Simulation summary

Q: What does DFT (r2SCAN) give for an O atom (bonded to 2 In and 1 Ga; 2.80 Å from the defect) at interstitial H (charge +1; as a hydroxyl; nearest metals Zn at 2.4 Å, In at 2.6 Å, Zn at 2.6 Å, Zn at 2.8 Å and In at 2.9 Å) in amorphous InGaZnO4 of low density (5.24 g/cm³) (remark: not checked against measurements; a learned potential made the glass; without the cell's charged background, about 0.2 eV higher per unit of positive charge; with the core hole its sign may differ)?
A: The initial-state O 1s binding-energy shift (relative to its element's mean in the defect-free film) is 0.24 eV and the initial-state O 1s binding-energy shift (relative to the same atom without the defect) is 0.12 eV.